Simulation summary

Q: What does PBE+D3(BJ) give for a 2D sheet of Bi1 Sb1 Se1 Te2 (space group No. 160) (1 layer)?
A: The m_e* is 0.10 m_0.

Task: estimate the DFT (PBE) result for Cd4 Hg3 Mg1 S4 Se4 (space group No. 156).
Answer: m_e* 0.05 m_0

Task: estimate the r2SCAN+D4 result for a sheet of γ-InSe (space group R3m) (3 layers).
Answer: m_e* 0.16 m_0

Q: What does DFT (PBE) give for Al1 As3 Ga1 In1 (space group No. 44)?
A: The m_e* is 0.03 m_0.

Task: estimate the LDA (VWN) result for skippenite (Bi2Se2Te) (space group No. 166).
Answer: m_e* 0.11 m_0

Q: What does DFT (PBE) give for Au1 Cs1 Li2 S2 (space group No. 12) (remark: doubtful)?
A: The m_e* is 0.57 m_0.

Task: estimate the DFT-LDA result for Mg3 S2 Se3 Te1 Zn3 (space group No. 6).
Answer: m_e* 0.14 m_0

Task: estimate the PBE+D3(BJ) result for S1 Se8 (space group No. 1).
Answer: m_e* 0.12 m_0

Task: estimate the r2SCAN meta-GGA result for Cd1 Se2 Te2 Zn3 (space group No. 42).
Answer: m_e* 0.11 m_0

Task: estimate the DFT-LDA result for WMoS4 (space group Cm) (remark: doubtful).
Answer: m_e* 0.64 m_0

Q: What does r2SCAN meta-GGA give for Cl4 Cs3 Rb1 (space group No. 229)?
A: The m_e* is 0.41 m_0.

Q: What does r2SCAN meta-GGA give for S8 Si1 Sn3 (space group No. 5)?
A: The m_e* is 0.48 m_0.

Task: estimate the PBE+D3(BJ) result for Ge2 N4 Sn1 (space group No. 6).
Answer: m_e* 0.19 m_0

Q: What does DFT (PBEsol) give for Ba2 Sc1 Se5 Y1 (space group No. 36)?
A: The m_e* is 0.47 m_0.

Task: estimate the DFT (PBE) result for Ge3 Hf3 N4 O6 (space group No. 38).
Answer: m_e* 0.31 m_0

Task: estimate the DFT (PBE) result for Lu1 O14 Sc5 Ta2 (space group No. 5) (remark: doubtful).
Answer: m_e* 2.29 m_0